| Formula | Symmetry | measured | Method | Remark | Result |
|---|---|---|---|---|---|
| Rb2TaBr6 | I4/mmm, tetragonal | - | r2SCAN+rVV10 | - | calculated least direct gap 0.36 eV |
| YNi3Al2 | P6/mmm | - | DFT-PBE | - | shear modulus 61.7 GPa; Young's modulus 159 GPa |
| K2FeInO4 | I-4 | - | r2SCAN+rVV10 | - | largest atomic moment 3.67 μB; magnetisation 0.00 T; lead of parallel spins over the best other order -4 meV per magnetic atom |
| BeCO3·H2O | Pc, monoclinic | - | DFT-HSE06 | - | calculated band gap 7.0 eV |
| LiYTe2 | P-3m1, trigonal | - | DFT-r2SCAN | - | density 5.03 g/cm³; energy above competing phases -30 meV/atom; cohesive energy 4.10 eV/atom |
| Cs4FeS5 | P-1 | - | r2SCAN+rVV10 | - | largest atomic moment 3.21 μB; magnetisation 0.00 T |
| Ba3NiPuO6 | R-3c, rhombohedral | - | DFT-r2SCAN | - | calculated least direct gap 1.11 eV |
| KPbPS4 | Pnma | - | r2SCAN+rVV10 | - | net moment 0.0 μB per atom |
| K2CoFeO4 | Pc, monoclinic | - | r2SCAN+U | - | net moment 0.1 μB per atom |
| LiAg3O2 | Ibam, orthorhombic | - | DFT-r2SCAN | - | calculated least direct gap 1.02 eV |
| Fe4AlSi5 | Pmma, orthorhombic | - | r2SCAN+rVV10 | - | volume 12 Å³ per atom |
| BaCo4GeO7 | F-43m | - | r2SCAN+U | - | density 5.96 g/cm³; energy above competing phases 90 meV/atom |
| Li2BaSiO4 | I-42m, tetragonal | - | DFT-r2SCAN | - | energy of formation -2.8 eV per atom |
| tetragonal BaTiO3 | P4mm, tetragonal | smallest direct gap = 3.13 eV (tetragonal, single crystal, 298 K, from k^2 extrapolation, optical absorption edge) | DFT-HSE06 | - | calculated least direct gap 3.79 eV |
| HoS | Fm-3m, cubic | - | DFT-r2SCAN | 4f levels left out | calculated band gap 0.0 eV |
| FeGe2 | Fm-3m | - | DFT-r2SCAN | - | volume 16 Å³ per atom |